Simulation summary

compound; space group; functional; remark; alloy formation enthalpy from the F-43m parent compounds NbVCr₄ and NbMoCr₄ [meV atom⁻¹]
Cr8 Mo1 Nb2 V1; No. 115; PET-OMat-S (machine-learned potential); -; 1.695
Cr16 Mo3 Nb4 V1; No. 215; MS-PBEl; doubtful: it includes the strain energy of another functional's geometry; 0.349